F6 K4 O2 (P-1) | r2SCAN meta-GGA | m_h at 2° to [100]: 6.8 m₀
Ba2MgAg6Zn (C2/m) | r2SCAN meta-GGA | spectral reflectance R(λ) at 450 nm: 64 % | spectral reflectance R(λ) at 550 nm: 70 % | spectral reflectance R(λ) at 633 nm: 71 % | spectral reflectance R(λ) at 650 nm: 70 %
Co1 Cu1 Hf1 Ni1 (Pmmm) | r2SCAN meta-GGA | plasma frequency ω_p: 2.52 eV | √⟨v_F²⟩: 4.69 ×10⁵ m/s | ρ_0λ product: 43.9 ×10⁻¹⁶ Ω m² | smallest intraband plasma frequency: 2.19 eV | highest plasma frequency ω_p in any direction: 2.69 eV | product of resistivity and electron mean free path along the most favourable axis: 39.7 ×10⁻¹⁶ Ω m²
Ag9 Al2 Sr3 (Immm) | r2SCAN meta-GGA | bandwidth of hyperbolic dispersion: 0.00 eV | mean imaginary dielectric constant ε₂ due to interband transitions at wavelengths of 800 to 2500 nm: 48
Bi4 Mn1 Se7 (C2/m) | r2SCAN+rVV10 | linear pressure coefficient of E_g: -24.8 meV/GPa | calculated band-gap deformation potential dE_g/d ln V: 0.98 eV | calculated direct band gap deformation potential ∂E_g,dir/∂ln V: 0.72 eV | slope of ln(magnetic moment) vs. ln(volume): 0.08 | inverse volume compressibility: 39.8 GPa
Al2 Sb1 Zr5 (I4/mcm) | r2SCAN meta-GGA | mean atoms-in-molecules (AIM) basin volume for Zr: 18.7 Å³ | mean atoms-in-molecules (AIM) basin volume for Al: 22.4 Å³ | mean atoms-in-molecules (AIM) basin volume for Sb: 31.0 Å³
Cr1 N1 Ti1 (P4/nmm) | r2SCAN meta-GGA | spectral reflectance R(λ) at 450 nm: 53 % | spectral reflectance R(λ) at 550 nm: 51 % | spectral reflectance R(λ) at 633 nm: 50 % | spectral reflectance R(λ) at 650 nm: 49 %
Ni1 O6 Ru1 Yb2 (C2/m) | r2SCAN+U | magnitude of the Yb spin magnetic moment with spin-orbit coupling: 0.60 μ_B | magnitude of the Ni spin magnetic moment with spin-orbit coupling: 1.63 μ_B | magnitude of the Ru spin magnetic moment with spin-orbit coupling: 1.33 μ_B | total spin moment (SOC included): 1.79 μB per formula unit